DFT results

When a (1 1 0)-oriented tetragonal SnS₂ surface (space group I-42d) (thickness t = 7.6 Å) is calculated with RPBE+D3, the electron affinity (EA) is 4.67 eV. In experiments on SnS2 (P-3m1), the electron affinity is 4.16 eV (single crystal, 300 K, slight surface contamination, possible band bending, XPS and IPES).

When a 2D sheet of monoclinic AlCl₃ (space group C2/m) (4 monolayers) is calculated with PBE+D3(BJ), the electron affinity (EA) is 2.58 eV.

When a (0 1 0)-oriented orthorhombic Na₂LiN₃O₆ surface (space group Imm2) (thickness t = 10.3 Å) is calculated with revPBE, the electron affinity (EA) is 2.55 eV.

When a 2D sheet of Hf₂ZrSeS₅ is calculated with PBEsol, the electron affinity (EA) is 5.23 eV.

When a 2D sheet of rhombohedral Ga₃P₃H₂ (space group R3m) (2 monolayers) is calculated with LDA (remark: doubtful), the electron affinity (EA) is 2.33 eV.

We ran optB88-vdW on a 2D sheet of tetragonal Ti₂CO₂ (space group I-4m2) (layer count 1) and found that its electron affinity (EA) is 5.98 eV.

We ran PBEsol on the (010) surface of YTaO4 (space group P21/c) (4.9 Å film) and found that its electron affinity (EA) is 3.31 eV.

When a (1 1 0)-oriented zinc-blende Si₀.₅Ge₀.₅ surface (9.8 Å thick hydrogen-passivated film) is calculated with HSE06, the electron affinity (EA) is 3.19 eV.